Simulation summary

- AlMe3 adsorbed on β-Si3N4(0001) with 6.0 Si-H and 6.0 NH per nm², coverage 0.67 per nm², intact: RPBE-D3//r2SCAN+rVV10 (remark: not checked against measurements; counts from the monomer, though the vapour can be largely dimers) ΔE_ads (negative means binding) -0.90 eV
- pristine Ir(111), surface Ir atom (bonded to 9 Ir, and to S of the adsorbate; 0.1 Å above the adsorbate-free surface's top heavy atom) beside intact adsorbed H2S, adsorbed at a surface density of 0.98 × 10¹⁴ per cm²: r2SCAN+rVV10 (remark: at best metastable, as a reacted form is lower) Ir-Ir bond length (min) 2.74 angstrom, longest Ir–Ir bond 2.75 angstrom, Ir–S bond length to the adsorbate 2.32 angstrom
- α-aluminum oxide, As(Al) defect, charge state +2, free-carrier scattering neglected, defect concentration 1 × 10²⁰ cm⁻³, directionally averaged: PBEsol (partly with r2SCAN force constants) + T-matrix and Boltzmann transport (remark: the same calculation in r2SCAN missed its lab check on dopants that give free carriers; the defect's scattering is probably a little low) κ_lat at 300 K with the defect modeled as a pure force-constant perturbation 33.9 W m⁻¹ K⁻¹
- ZB gallium arsenide, F(As) defect, neutral, off-site F, vacancy–interstitial-like, defect concentration 1×10²⁰ cm⁻³: HSE06 (partly with r2SCAN force constants) + T-matrix and Boltzmann transport (remark: the same calculation in r2SCAN missed its lab check) average inverse phonon lifetime due to defects at 0.5 THz 0.11 ns⁻¹, average inverse phonon lifetime due to defects at 1 THz 2.2 ns⁻¹, average inverse phonon lifetime due to defects at 1.5 THz 26 ns⁻¹, average inverse phonon lifetime due to defects at 2 THz 61 ns⁻¹, average inverse phonon lifetime due to defects at 3 THz 82 ns⁻¹, average inverse phonon lifetime due to defects at 4 THz 130 ns⁻¹
- the reaction TaCl5* + SiCl3* → TaCl4* + SiCl4* on Si-terminated TaSi2(10-12): optB88-vdW//rev-vdW-DF2 (remark: the same calculation in rev-vdW-DF2 missed its lab check; the surface itself rearranges; the barrier may be far too high, as the path may not begin at the reactant's lowest pose; further bonds break past the saddle) energy barrier measured from the isolated adsorbed reactants 1.51 eV
- reaction AlH2(NH2)⁺(g) → AlH(NH2)(g) + H⁺(g): ωB97M-V//ωB97X-D3(BJ) (remark: not checked against measurements) dissociation energy at 0 K 7.69 eV
- gaseous SF3: PBE0-D3(BJ) permanent electric dipole moment 0.64 D, HOMO level -8.55 eV, computed E_gap (HOMO-LUMO) 4.06 eV, zero-point correction 18.8 kJ/mol, standard entropy S° at 298 K 297 J/(mol K), harmonic ν̃ of the most intense IR band 721 cm⁻¹
- Si-centred dangling bond with C₃ back-bonds near the nitrogen-incorporated SiO2/4H-SiC polar-face interfaces, 0.7 Å into the 4H-SiC from interface 1, the Si face, (0001), of 4H-SiC against nitrided SiO2, total charge +1, reaction: Si-H + H in a bond of the channel → bare Si + H2: r²SCAN (remark: one path at one site in one model; the bonds that change differ from those named; the same calculation in HSE06 missed its lab check) energy of the initial state relative to the neutral dangling bond alone, H2 in the gas and a hole at the valence edge of 4H-SiC -0.74 eV, energy of the transition state relative to the neutral dangling bond alone, H2 in the gas and a hole at the valence edge of 4H-SiC -0.14 eV, energy of the final state relative to the neutral dangling bond alone, H2 in the gas and a hole at the valence edge of 4H-SiC -1.24 eV